Zn2SSe in I-42d by N12 -> V/N 20.8 Å3/atom
IrAgCuGa in F-43m, no. 216 by DFT-PBEsol (remark: without LO-TO splitting) -> maximum zone-center phonon frequency (no LO-TO splitting) 196 1/cm
Ni5Cd in P4/mmm, no. 123 by DFT-r2SCAN -> V/N 11.9 Å3/atom
RbCdP in P4/nmm by TM -> average electron effective mass 0.13 m_0
BaSiP2O8 in C2/m, no. 12, -2% axial strain in the [010] direction by DFT-HSE06 -> calculated band gap 7.31 eV
Al6AsP2Sb3 in C2/m, no. 12 by DFT-r2SCAN -> N(E) within ~0.4 eV of EF 0.327 states/eV per atom
Mg2SiGeO6 in C2/m, no. 12 by DFT-PBEsol -> shear modulus (VRH average) 94.21 GPa, E_VRH 242.9 GPa, max. Γ phonon freq. (computed cell) 765.9 1/cm, E_mix (ref. MgSiO3 and MgGeO3, both Cmcm) 9.163 meV atom⁻¹, Poisson's ratio νH in the Hill approximation 0.289, isotropic aggregate VP 8.226 km s⁻¹
YLuNbAsO8 in I-4m2 by DFT-r2SCAN -> wavenumber of the lowest-lying optical phonon at the Brillouin zone centre (negative if imaginary) 82.76 1/cm, mean high-frequency relative permittivity 3.617, static refractive index n(0) averaged over directions 1.902, birefringence n∥ − n⊥ relative to the optic axis 0.162
hcp Cd in P63/mmc, no. 194, at a pressure of 6 GPa by DFT-r2SCAN (remark: doubtful: the k-mesh, or the interpolation on it, may be too coarse) -> volumetric change -10.85 %
Sc2InGa2N5 in I4mm, no. 107 by DFT (LDA) (remark: doubtful: it includes the strain energy of another functional's geometry) -> formation enthalpy -1.02 eV per atom
MoRu2 in P63/mmc, no. 194 by rSCAN -> N(E) within ~0.2 eV of EF 0.924 states/eV per atom
Ga6SbAs5 in Cm, no. 8 by DFT-PBEsol -> isotropic aggregate VP 4.585 km s⁻¹, polycrystalline shear wave velocity 2.672 km s⁻¹, Debye temperature from elastic wave velocities 306.4 K
ZrNbMoRu in F-43m, no. 216 by DFT-PBEsol (remark: without LO-TO splitting) -> maximum zone-center phonon frequency (no LO-TO splitting) 225 1/cm
TaPt2 in Immm, at 12 GPa by DFT-HSE06 (remark: without LO-TO splitting) -> maximum zone-center phonon frequency (no LO-TO splitting) 189 1/cm
K3P in P63/mmc, no. 194 by DFT-HSE06 -> V/N 35.3 Å3/atom
Hf2ZrGeO8 in I-4 by DFT-PBEsol -> max. Γ phonon freq. (computed cell) 740.2 1/cm, E_mix (ref. Zr3GeO8 and Hf3GeO8, both I-42m) -0.662 meV atom⁻¹